First-principles data

gaseous SbS⁻, triplet, anion of: antimony monosulfide; ωB97X-D3(BJ); Sb-S internuclear distance: 2.281 Å